We ran DFT-HSE06 on Li6Ag2B (No. 225) and found that its theoretical electronic band gap is 0.00 eV.
When RuCo2NiSi8 (No. 123) (+3% equibiaxial strain in (001)) is calculated with DFT-HSE06, the theoretical electronic band gap is 0.00 eV.
We ran DFT (LDA) on HfZrN2O (No. 107) (ε = +1.5% along [110], all other strain components zero) and found that its theoretical electronic band gap is 1.54 eV.
We ran DFT-r2SCAN on Ga7N3Sb3As (P1) and found that its theoretical electronic band gap is 0.20 eV.
We ran HISS+SOC on ZrTaAlC (No. 186) and found that its theoretical electronic band gap is 0.00 eV.
When vacancy-ordered double perovskite Cs2PbCl6 (No. 225) is calculated with MS2, the theoretical electronic band gap is 2.08 eV.
We ran DFT-HSE06 on Ge3CO8 (C2) and found that its theoretical electronic band gap is 5.80 eV.
As measured, MgTi2O5 (Cmcm) has a band gap of 3.4 eV (pseudobrookite). We ran DFT-HSE06 on karrooite (MgTi2O5) (No. 63) and found that its theoretical electronic band gap is 4.48 eV.